| Formula | Symmetry | Case | Theory | Remark | Result |
|---|---|---|---|---|---|
| m-HfO2(010) with TiN(001) top and bottom electrodes | - | O atom (bonded to 3 Hf at 2.06 to 2.18 Å; 4.4 Å into the monoclinic HfO2(010) from the electrode's outer plane) in a stack | r²SCAN | one small model of the interface; the stack has a lower, rebuilt form | O Bader charge (ground state) -1.37 e; number of extra electrons on the core-ionised atom in bands within approximately 1 eV of the Fermi level 0.00 |
| m-hafnia | - | Se_O, charge 0, on the O site with 3 Hf at 2.04 to 2.14 Å, atom: O with 3 Hf at 2.03 to 2.29 Å, 2.8 Å from the defect | r²SCAN | - | net Bader charge on O in the ground state -1.30 e; change in O Bader charge relative to the perfect crystal -0.01 e |
| periclase (magnesia) | - | P_O, charge -1, atom: O with 6 Mg at 2.04 to 2.19 Å, 3.1 Å from the defect | r²SCAN | - | net Bader charge on O in the ground state -1.67 e; change in O Bader charge relative to the perfect crystal 0.00 e |
| non-crystalline InGaZnO4 carrying 6.9 OH per nm² of surface | - | surface O atom (bonded to Ga and In, and to Ga of the adsorbate; 0.4 Å below the adsorbate-free surface's top heavy atom) beside the adsorbed product of the step O-GaEt2* + H2O → O-GaEt(OH)* + C2H6 (earlier: GaEt3 binds at O-H and loses Et as C2H6), coverage 0.86 per nm² | r2SCAN on r2SCAN+rVV10 geometries | one small patch, and a learned potential made the glass; the surface is metastable, as it has a lower form; the product may have lower forms | O Bader charge (ground state) -1.29 e; q_Bader(O) with the core hole (hole charge included) -0.79 e |
| (0001)-oriented α-Al2O3 with its surface hydroxylated to 15.3 bridging OH per nm² | - | surface O atom (bonded to H and 2 Al, and to Ta of the adsorbate; donating 2 H bonds to O; level with the adsorbate-free surface's top heavy atom; O-Al 1.92 to 2.00 Å, O-adsorbate Ta 2.21 Å) beside the adsorbed product of the step O-H* + TaCl5 → O-TaCl4* + HCl, coverage 0.73 per nm² | r2SCAN on r2SCAN+rVV10 geometries | the product may have lower forms | O Bader charge (ground state) -1.46 e; q_Bader(O) with the core hole (hole charge included) -0.93 e |
| clean GaAs(110) surface | - | O atom (bonded to C, and to Ga of the surface; accepting an H bond from O) of intact adsorbed acetylacetone (enol), coverage 0.74 per nm² | r2SCAN on r2SCAN+rVV10 geometries | less sure, as electrons probably drifted into a level that the hole pulls down | q_Bader(O) with the core hole (hole charge included) -0.77 e; increase in the adsorbate's Bader electron population with the core hole (an overestimate of the charge transfer) 0.22 |
| monoclinic gallium(III) oxide | - | V_O-Ge_Ga, charge +1, on the O site with 3 Ga at 1.84 to 1.94 Å and the Ga site with 4 O at 1.84 to 1.87 Å, atom: O with 1 Ge at 1.84 Å and 2 Ga at 1.88 to 2.00 Å, 1.8 Å from the defect | r²SCAN | - | net Bader charge on O in the ground state -1.28 e; change in O Bader charge relative to the perfect crystal 0.02 e |
| (0001) face of wurtzite-structure ZnO after hydroxylation, carrying 5.6 OH bridges per nm² | - | surface O atom (bonded to H and Zn, and to In of the adsorbate; donating an H bond to O; 0.6 Å above the adsorbate-free surface's top heavy atom) beside the adsorbed product of the step O-InMe2* + H2O → O-InMe(OH)* + CH4 (earlier: InMe3 binds at O-H and loses Me as CH4), coverage 0.92 per nm² | r2SCAN on r2SCAN+rVV10 geometries | the slab has an unscreened polarization field; the product may have lower forms | O Bader charge (ground state) -1.33 e; q_Bader(O) with the core hole (hole charge included) -0.83 e |
| (101) face of alpha-cristobalite SiO2 carrying 4.9 hydroxyls per square nanometre as single silanols | - | surface O atom (bonded to Si, and to Ta of the adsorbate; 0.3 Å below the adsorbate-free surface's top heavy atom) beside the adsorbed product of the step O-TaCl4* + SiH4 → O-TaHCl3* + SiH3Cl (earlier: TaCl5 binds at O-H and loses Cl as HCl), coverage 0.61 per nm² | r2SCAN on r2SCAN+rVV10 geometries | the product may have lower forms | O Bader charge (ground state) -1.34 e; q_Bader(O) with the core hole (hole charge included) -0.81 e |
| TiN(001)/a-HfO2/a-SiO2/TiN(001) with 1.7 nm⁻² of excess O | - | added O atom (bonded to 1 Ti at 2.02 Å and 2 Hf at 2.08 to 2.09 Å; 2.0 Å into the amorphous HfO2 from the electrode's outer plane) at interstitial O (2.0 Å into the amorphous HfO2 from the electrode's outer plane) in a stack | r²SCAN | one small model of the interface; includes a wider rearrangement of the stack; atoms move off their sites | O Bader charge (ground state) -1.34 e; number of extra electrons on the core-ionised atom in bands within approximately 1 eV of the Fermi level -0.01 |
| ZrO2(-111) (monoclinic, hydroxylated, bridging OH at 4.5 nm⁻²) | - | O atom (bonded to C, and to Zr of the surface) of intact adsorbed Mo(CO)6, coverage 0.75 per nm² | r2SCAN on r2SCAN+rVV10 geometries | - | O Bader charge (ground state) -1.19 e; q_Bader(O) with the core hole (hole charge included) -0.73 e; increase in the adsorbate's Bader electron population with the core hole (an overestimate of the charge transfer) 0.07 |
| bare Ta(110) slab | - | O atom (in C2H3O; bonded to C, and to 3 Ta of the surface) of reacted acetic acid (split into C2H3O (on Ta) and OH (on Ta)), coverage 0.81 per nm² | r2SCAN on r2SCAN+rVV10 geometries | other products may be lower | O Bader charge (ground state) -1.18 e; q_Bader(O) with the core hole (hole charge included) -0.76 e; increase in the adsorbate's Bader electron population with the core hole (an overestimate of the charge transfer) 0.65 |
| α-SnO | P4/nmm | vacancy of Sn, charge -2 | r²SCAN | - | mean QTAIM charge q(O) of 4 atoms 2.5 Å from the centre of the defect -1.29 e; mean QTAIM charge q(Sn) of 4 atoms 3.5 Å from the centre of the defect 1.32 e; mean QTAIM charge q(Sn) of 2 atoms 3.7 Å from the centre of the defect 1.31 e; mean QTAIM charge q(Sn) of 6 atoms 3.8 Å from the centre of the defect 1.31 e |
| monoclinic HfZrO4 (HZO) | Pc | F_O, polar orthorhombic phase, Hf and Zr in alternate (001) planes, charge -1, on the O site with 2 Zr at 2.03 to 2.16 Å and 1 Hf at 2.13 Å | r²SCAN | - | net Bader charge of one oxygen atom located 2.7 Å from the centre of the defect -1.32 e; mean QTAIM charge q(O) of 2 atoms 2.8 Å from the centre of the defect -1.33 e; net Bader charge of one oxygen atom located 2.9 Å from the centre of the defect -1.31 e; net Bader charge of one oxygen atom located 3.0 Å from the centre of the defect -1.34 e; net Bader charge of one oxygen atom located 3.1 Å from the centre of the defect -1.35 e; net Bader charge of one oxygen atom located 3.2 Å from the centre of the defect -1.31 e |
| an extra O atom in amorphous Al60Ti40 | - | in one cell, at the most stable site, with nearby atoms Ti 1.96, Ti 1.96, Ti 1.98, Ti 1.99 Å away | r²SCAN | a learned potential made the glass | net Bader charge of the oxygen atom -1.36 e; approximate partial atomic volume of oxygen 6.9 Å^3; change in the cell's magnetic moment on adding O -1.50 μB; displacement of the most displaced host atom (Al) 0.34 Å |
| (0001) face of GaN with three quarters of its outermost gallium atoms bound to OH and the remainder to H2O | - | surface O atom (bonded to Ga, and to Si of the adsorbate; 0.1 Å above the adsorbate-free surface's top heavy atom) beside the adsorbed product of the step O-H* + SiMe3(NMe2) → O-SiMe3* + HNMe2, coverage 0.95 per nm² | r2SCAN on r2SCAN+rVV10 geometries | the slab has an unscreened polarization field; the surface is metastable, as it has a lower form; the product may have lower forms | O Bader charge (ground state) -1.51 e; q_Bader(O) with the core hole (hole charge included) -0.87 e |
| OH- and NH-covered beta-phase Si3N4(0001) (6.0 and 6.0 per nm², respectively) | - | surface O atom (bonded to H and Si; accepting an H bond from N, donating an H bond to N; level with the surface's top heavy atom; one of 9 alike) | r2SCAN on r2SCAN+rVV10 geometries | the surface is metastable, as it has a lower form | O Bader charge (ground state) -1.48 e; q_Bader(O) with the core hole (hole charge included) -0.88 e |
| OH/H-terminated Si0.5Ge0.5(100) (OH on Si and H on Ge of each dimer, alternating sides along the row) | - | O atom (in ClMoO2; bonded to Mo; accepting an H bond from O; one of 2 alike) of the adsorbed product of the step O-H* + MoO2Cl2 → O-MoO2Cl* + HCl, coverage 0.82 per nm² | r2SCAN on r2SCAN+rVV10 geometries | one random arrangement of the alloy; the product may have lower forms; less sure, as electrons probably drifted into a level that the hole pulls down | q_Bader(O) with the core hole (hole charge included) -0.58 e; increase in the adsorbate's Bader electron population with the core hole (an overestimate of the charge transfer) 0.51 |
| H-terminated Si(111) (one H per top-layer Si atom) | - | O atom (in C5H3F6O2; bonded to H and C; donating an H bond to O) of reacted hexafluoroacetylacetone (enol) (turned into C5H3F6O2 (with H from the slab, on Si)), coverage 0.87 per nm² | r2SCAN on r2SCAN+rVV10 geometries | other products may be lower | O Bader charge (ground state) -1.18 e; q_Bader(O) with the core hole (hole charge included) -0.74 e; increase in the adsorbate's Bader electron population with the core hole (an overestimate of the charge transfer) 0.11 |
| rutile germania | - | V_O-Si_Ge, charge +2 | r²SCAN | - | mean QTAIM charge q(O) of 4 atoms 1.9 Å from the centre of the defect -1.41 e; net Bader charge of one oxygen atom located 2.8 Å from the centre of the defect -1.45 e; q_Bader(Ge) at 2.9 Å from the defect centre (mean of 2 atoms, lower-valued of 2 distinct sets there) 2.51 e; Ge Bader charge averaged over 2 atoms of the type with the higher signed value among 2 types 2.9 Å from the defect center 2.57 e; mean QTAIM charge q(O) of 2 atoms 3.1 Å from the centre of the defect -1.27 e; mean QTAIM charge q(O) of 5 atoms 3.3 Å from the centre of the defect -1.27 e |
| amorphous Al2O3 sandwiched between two Mo(110) electrodes | - | O atom (bonded to 1 Al at 1.81 Å and 3 Mo at 2.09 to 2.15 Å; 1.3 Å outside the electrode's outer plane) in a stack | r²SCAN | one small model of the interface; the stack has a lower, rebuilt form | O Bader charge (ground state) -1.38 e |
| (111)-oriented TiN with O on every N site of the next growth layer and H attached to one of every three such O atoms | - | O atom (bonded to H, and to Ti of the surface) of intact adsorbed OH, coverage 1.08 per nm² | r2SCAN on r2SCAN+rVV10 geometries | an idealized termination; at best metastable, as a reacted form is lower; a bond of the surface opens | O Bader charge (ground state) -1.22 e; q_Bader(O) with the core hole (hole charge included) -0.82 e; increase in the adsorbate's Bader electron population with the core hole (an overestimate of the charge transfer) 0.58 |
| tetragonal HfSiO4 (hafnium orthosilicate) | I41/amd | Sn_Hf, charge 0 | r²SCAN | - | mean QTAIM charge q(O) of 4 atoms 2.1 Å from the centre of the defect -1.47 e; mean QTAIM charge q(O) of 4 atoms 2.3 Å from the centre of the defect -1.48 e; mean QTAIM charge q(Si) of 2 atoms 3.0 Å from the centre of the defect 3.19 e; mean QTAIM charge q(Si) of 4 atoms 3.6 Å from the centre of the defect 3.19 e; net Bader charge of one hafnium atom located 3.6 Å from the centre of the defect 2.73 e |
| cubic yttria | - | O_i-Si_Y, charge -1, on the Y site with 6 O at 2.25 to 2.33 Å | r²SCAN | - | net Bader charge of one oxygen atom located 1.4 Å from the centre of the defect -1.55 e; net Bader charge of one oxygen atom located 1.6 Å from the centre of the defect -1.58 e; net Bader charge of one oxygen atom located 1.7 Å from the centre of the defect -1.58 e; net Bader charge of one oxygen atom located 1.8 Å from the centre of the defect -1.59 e; net Bader charge of one yttrium atom located 3.0 Å from the centre of the defect 2.21 e; mean QTAIM charge q(Y) of 2 atoms 3.1 Å from the centre of the defect 2.21 e |